Calculated properties

crystal  symmetry  functional  remark  hole eff. mass (directional harmonic avg.) [m0]
Ca2TiSnO6  Pmm2  DFT-r2SCAN  doubtful  1.488